Calculated properties

CrNaSi2O6 pyroxene / revTPSS / heat of formation -2.52 eV per atom
Ti4AlN3 (No. 194) / MS2 / heat of formation -1.57 eV per atom
A15 AuZr3 (No. 223) / r2SCAN meta-GGA / heat of formation -0.37 eV per atom
NH4Cl phase III / r²SCAN0 / heat of formation -0.69 eV per atom; vs experiment: NH4Cl (sal ammoniac, Pm-3m): formation enthalpy -75.15 kcal/mol